formula & symmetry & method & shear modulus [GPa] & E-modulus [GPa] \\
\hline
NiGeTeO$_{6}$ & R3 & r2SCAN meta-GGA & 108 & 265 \\